First-principles data

YZr4C4N (space group I4/mmm) by PBEsol => formation energy -1.07 eV/atom
MnPo2 (space group P-3m1) by r²SCAN+rVV10 => density 9.01 g/cm³, energy above competing phases -10 meV/atom, cohesive energy 3.01 eV/atom, states at Fermi level 0.43 per eV per atom